Calculations on a neutral K vacancy (3-fold site) in K7NbAs4 (Pmn2_1, No. 31) (periodic cell with 24 atoms) with DFT (r2SCAN) yield a net spin moment of the cell of 1 μB and a largest spin moment on one atom of 0.177 μB. Calculations on B substituting for C in RbCuC2 (P42/mmc) (1 in 16) with vdW-DF2 yield a net spin moment of the cell of 1 μB and a largest spin moment on one atom of 0.436 μB. With DFT-PBEsol, we obtain for a Mo atom occupying a vanadium lattice site in Ag3VTe4 (Pmn2_1, No. 31) (site fraction 1/4) a net spin moment of the cell of 0.997 μB and a largest spin moment on one atom of 0.366 μB. Calculations on a Bi atom occupying a Se lattice site in Zn3Se2Te (I-4m2, No. 119) (site fraction 1/10) with DFT (r2SCAN) yield a net spin moment of the cell of 0.946 μB and a largest spin moment on one atom of 0.216 μB. Calculations on a Sn atom occupying a Bi lattice site in KP2BiSe6 (P2_1, No. 4) (site fraction 1/4) with DFT (LDA) yield a net spin moment of the cell of 1 μB and a largest spin moment on one atom of 0.206 μB. With DFT-PBEsol, we obtain for Cd substituting for Ag in AgP3O8 (C2/m) (1 in 4) a net spin moment of the cell of 1 μB and a largest spin moment on one atom of 0.233 μB. Calculations on a neutral Mg vacancy (site 1 of 2) in Mg2Cd3ZnSe6 (Cm, No. 8) (periodic cell with 36 atoms) with DFT (r2SCAN) (remark: doubtful: the moment doesn't fit the electron count, so bands are partly filled on this k-mesh) yield a net spin moment of the cell of 1.485 μB and a largest spin moment on one atom of 0.222 μB. With r2SCAN+D3(BJ), we obtain for In substituting for Ge in K3H2GeNO3 (P-1) (1 in 4) a net spin moment of the cell of 1 μB and a largest spin moment on one atom of 0.481 μB. With DFT-PBEsol, we obtain for a Be atom occupying a Ga lattice site in InGaZnO4 (R3m, No. 160) (site fraction 1/4) a net spin moment of the cell of 0.940 μB and a largest spin moment on one atom of 0.375 μB. With DFT (LDA), we obtain for a Pb atom occupying a Sc lattice site (site 2 of 2) in YSc4In2N7 (C2/m, No. 12) (site fraction 1/8) (remark: doubtful: the moment doesn't fit the electron count, so bands are partly filled on this k-mesh) a net spin moment of the cell of 0.508 μB and a largest spin moment on one atom of 0.109 μB. With WC, we obtain for a vanadium atom occupying a Sn lattice site in chalcopyrite ZnSnP2 (I-42d, No. 122) (site fraction 1/8) a net spin moment of the cell of 1 μB and a largest spin moment on one atom of 1.209 μB. Calculations on Mn substituting for Ga (next to 3 N and 1 P) in Ga3N2P (R3) (1 in 24) with DFT (r2SCAN) yield a net spin moment of the cell of 4 μB and a largest spin moment on one atom of 3.739 μB.